Calculated properties

At the r²SCAN+rVV10 level, C11H18Cl3N3O3 (Pc) shows a computed band-gap energy of 4.57 eV.
At the DFT-HSE06 level, La2Fe5C4 (Fmmm) shows a computed band-gap energy of 0.00 eV.
According to DFT-HSE06, Ba2FeScO5 (Cmc21) has a computed band-gap energy of 4.26 eV.
At the DFT-HSE06 level, Cs2ZrBr4Cl2 (C2/m) shows a computed band-gap energy of 3.97 eV.
According to DFT-HSE06, CoTa3S6 (P6322) has a computed band-gap energy of 0.00 eV. In the lab, it shows a band gap of 0 eV (metallic, no gap).
According to DFT-HSE06, AlCrSe3 (Pnma) has a computed band-gap energy of 1.93 eV.
At the r²SCAN+rVV10 level, AgCd3Cl8 (C2/m) shows a computed band-gap energy of 0.19 eV.
According to DFT-HSE06, Ca4MnN4 (P-1) has a computed band-gap energy of 1.37 eV.
According to DFT-HSE06, BaYCo4O7 (Cc) has a computed band-gap energy of 1.88 eV.
According to DFT-r2SCAN, K2Na3TlO4 (Pnnm) has a computed band-gap energy of 1.83 eV.
According to DFT-HSE06, Li4MgN3H3 (Imm2) has a computed band-gap energy of 4.07 eV.
At the r²SCAN+U level, Ce2FeO5 (Pnma) shows a computed band-gap energy of 0.10 eV.